Calculated properties

Crystal  Space group  Case  Method  Result
triclinic chromium tungsten fluoride (CrWF$_7$)  P$\bar{1}$  -  r2SCAN+U+rVV10  mean atomic volume 13.3 A^3/atom
tetragonal Rh$_5$As$_4$P  P4/mmm  -  r2SCAN+rVV10  theoretical density 8.92 g cm⁻³; formation energy with respect to competing phases 385 meV/atom; atomisation energy per atom 4.75 eV atom⁻¹; N(E$_F$) 0.54 per eV per atom
triclinic nickel tin oxide (Ni$_2$SnO$_5$)  P$\bar{1}$  -  r2SCAN+U+rVV10  mean atomic volume 10.5 A^3/atom
tetragonal barium cobalt nitride (BaCo$_2$N$_2$)  I4/mcm  -  r²SCAN  theoretical density 5.73 g cm⁻³; formation energy with respect to competing phases 36 meV/atom; atomisation energy per atom 4.59 eV atom⁻¹; N(E$_F$) 0.21 per eV per atom
tetragonal MnFe$_2$CoPt$_4$ intermetallic  P4/mmm  -  r2SCAN with spin-orbit coupling, self-consistent  K (self-consistent r2SCAN+SOC) -4.12 MJ/m³; magnetocrystalline anisotropy energy (MAE) per magnetic atom from self-consistent r²SCAN calculations -0.721 meV
orthorhombic niobium manganese boride (NbMnB$_2$)  Pnma  -  r²SCAN  magnetization M 0.00 μB/atom
cubic CrMn intermetallic  Pm$\bar{3}$m  -  r²SCAN  largest atomic magnetic moment 3.72 μ_B; net magnetization 0.30 T; Fermi-level spin polarization magnitude 2 %
orthorhombic nickel cobalt tin oxide (NiCoSnO$_5$)  Pna2$_1$  -  r2SCAN+U+rVV10  mean atomic volume 10.1 A^3/atom
monoclinic LaGeP$_2$  P2$_1$/m  -  r2SCAN+rVV10  mean atomic volume 22.4 A^3/atom
tetragonal MnPd$_2$ intermetallic  P4/mmm  -  r²SCAN  theoretical density 10.05 g cm⁻³; formation energy with respect to competing phases 43 meV/atom; atomisation energy per atom 4.22 eV atom⁻¹; N(E$_F$) 0.35 per eV per atom
monoclinic copper molybdenum oxide (Cu$_2$MoO$_5$)  C2/m  -  r2SCAN+U  energy by which the lowest altermagnetic ordering is favored over its best non-AM competitor -5.6 meV per magnetic atom
triclinic bismuth indium tungsten selenide (BiInWSe$_5$)  P1  -  r2SCAN+rVV10  heat of formation -0.54 eV atom⁻¹
orthorhombic barium zinc oxide (Ba$_3$Zn$_2$O$_5$)  Fmm2  -  r²SCAN  magnetization M 0.00 μB/atom
orthorhombic Sb(BF$_4$)F$_4$  Cmcm  -  the RPA on formation and cohesion (on r2SCAN's orbitals)  cohesive energy in the random-phase approximation 3.89 eV atom⁻¹; compound formation energy from RPA total energies -2.48 eV atom⁻¹
cubic manganese aluminum nitride (Mn$_3$AlN)  Pm$\bar{3}$m  -  the RPA on formation and cohesion (on r2SCAN's orbitals)  cohesive energy in the random-phase approximation 3.40 eV atom⁻¹
HfTe2O5F2  Cmme  -  HSE06+D3  computed minimum direct band gap 4.94 eV; theoretical density 5.81 g cm⁻³; formation energy with respect to competing phases 93 meV/atom
K4MgTi3S8  R-3m  double counting: fixed, bands: r2scan, kelvin: 600  r2SCAN+DMFT at 600 K with a fixed double counting, paramagnetic  charge gap of the paramagnetic DMFT solution 0.0 eV; maximum persistent local magnetic moment along one axis in the paramagnetic state (DMFT) 0.39 μ_B; largest DMFT instantaneous on-site magnetic moment (z component) 1.45 μ_B
Pt4CuSb3  R-3m  no spin  r2SCAN+rVV10  mean atomic volume 18.8 A^3/atom
triclinic TlCd$_5$O(OH)$_6$F$_5$ (120) surface  P1  -  r2SCAN+rVV10  surface energy γ 0.76 J/m^2
orthorhombic cobalt nickel silicide (CoNi$_5$Si$_3$)  Amm2  double counting: fixed, bands: r2scan, kelvin: 600  r2SCAN+DMFT at 600 K with a fixed double counting  minimum of the magnetic-ion character at the VBM and at the CBM (DMFT, 0 if gapless or if the gap is set by a wide band) 0.00 %
tetragonal Rh$_2$BeAl intermetallic  P4/mmm  (102)-oriented surface  r²SCAN  WF 4.81 eV
orthorhombic K$_2$ReCl$_2$F$_4$  Cmc2$_1$  -  r²SCAN  mean atomic volume 22.2 A^3/atom
monoclinic calcium iron oxide (Ca$_2$Fe$_3$O$_7$)  P2$_1$  -  r2SCAN, by a search for non-collinear orders  net magnetic moment (non-collinear calculation) 0.00 μB per formula unit
YCrSiO5  C2/c  -  r²SCAN  heat of formation -3.12 eV atom⁻¹